Calculated properties

Formula	Case	Method	Remark	Quadrupole coupling C_Q of ¹⁷O [MHz]
amorphous InGaZnO4 generated with a cooling rate of 3 K/ps	O atom (bonded to 2 In, 1 Ga and 1 Zn; 3.52 Å from the defect) at interstitial H (charge -1; as H on metal; nearest metals In at 1.9 Å, In at 2.0 Å, Ga at 2.7 Å, Ga at 2.8 Å and Zn at 3.0 Å)	LAK on r2SCAN geometries	such values missed their lab check; a learned potential made the glass; usually not the lowest form at this charge	-1.63